Computed values

compound  space group  case  functional  result
La4BiS7  P-4m2  at 4 GPa  HSE06  volume 22.7 Å³ per atom
MgScTi4Co6  I4/mmm  -  PBEsol  magnetic moment 0.20 μB per atom